Simulation summary

formula, theory, remark, result
*CH2C(C)CHO + *O → *CH2C(C)CO + *OH on Ru(10-15), harmonic transition-state theory on RPBE//rev-vdW-DF2, -, "log10 of the forward rate constant in s⁻¹ (200 °C, per site at unit coverages) -8.9; log10 of the forward rate constant in s⁻¹ (300 °C, per site at unit coverages) -5.1; log10 of the forward rate constant in s⁻¹ (400 °C, per site at unit coverages) -2.4; log10 of the backward rate constant in s⁻¹ (300 °C, per site at unit coverages) -0.8"
MoO2(C2H4)Br* → MoO2Br* + C2H4* on Mo(110), harmonic transition-state theory on rev-vdW-DF2, this method missed its lab check on barriers, "log10 of the forward rate constant in s⁻¹ (200 °C) 8.1; log10 of the forward rate constant in s⁻¹ (300 °C) 9.1; log10 of the forward rate constant in s⁻¹ (400 °C) 9.7; log10 of the backward rate constant in s⁻¹ (300 °C, per site at unit coverages) 7.1"